Calculated properties

[BEEF-vdW] Hf4InPtN2 in #187: density of states within about 0.2 eV of the Fermi level = 0.516 states/eV per atom